Computed values

B2 nickel monoaluminide, Ag_Ni, sublattice concentration 1/16 by DFT-PBEsol => substitution energy E_sub 1.59 eV
RhTa5 (P4/mmm), Nb_Ta (site 2 of 3), sublattice concentration 1/20 by TM (remark: doubtful: it includes the strain energy of another functional's geometry) => substitution energy E_sub 0.07 eV
La2Ir3CoSi4 (P-4m2), Zr substituting for La, 1 in 6 by r2SCAN+rVV10 (remark: doubtful: it includes the strain energy of another functional's geometry) => substitution energy E_sub 0.61 eV
AlGa6P3As4 (Cm), Ti_Ga (site 3 of 6), sublattice concentration 1/18 by DFT (LDA) (remark: doubtful: it includes the strain energy of another functional's geometry) => substitution energy E_sub 0.77 eV
Nb3Rh (Pm-3n), Pb substituting for Rh, 1 in 8 by DFT-r2SCAN => substitution energy E_sub 1.94 eV
Sr3Pt (P312), K substituting for Sr, 1 in 18 by SevenNet-0 (machine-learned potential) => substitution energy E_sub 0.78 eV
stannite CdCu2SiTe4 (I-42m), Hf_Cd, sublattice concentration 1/4 by DFT-HSE06 (remark: doubtful: it includes the strain energy of another functional's geometry) => substitution energy E_sub 1.23 eV
infinite-layer CuSrO2, Si_Cu, sublattice concentration 1/8 by DFT-PBEsol => substitution energy E_sub -4.99 eV
rhombohedral AlBiO3, Li_Al, sublattice concentration 1/8 by DFT-HSE06 => substitution energy E_sub 6.25 eV
Hg3Se2Te (Pmm2), As_Te, sublattice concentration 1/4 by PET-OMat-S+D3(BJ) (machine-learned potential) => substitution energy E_sub 0.88 eV
Ru2As3P (Pm), Re_Ru (next to 5 As and 1 P), sublattice concentration 1/8 by DFT-PBEsol => substitution energy E_sub 1.35 eV
AuRbTe (P63/mmc), As_Te, sublattice concentration 1/8 by DFT-PBEsol => substitution energy E_sub 0.89 eV
stannite Cu2HgSiTe4 (I-42m), Zn substituting for Si, 1 in 4 by MACE-MPA-0 (machine-learned potential) => substitution energy E_sub -0.30 eV
Cd8SSe7 (P3m1), Zn substituting for Cd (site 7 of 8), 1 in 24 by DFT-HSE06 (remark: doubtful: it includes the strain energy of another functional's geometry) => substitution energy E_sub -0.19 eV
InAu6 (P4/mmm), Cd_In, sublattice concentration 1/4 by DFT (LDA) (remark: doubtful: it includes the strain energy of another functional's geometry) => substitution energy E_sub 0.09 eV
Al3Pt12Nb (P4/mmm), Cd_Al (site 2 of 2), sublattice concentration 1/6 by DFT-r2SCAN => substitution energy E_sub 1.81 eV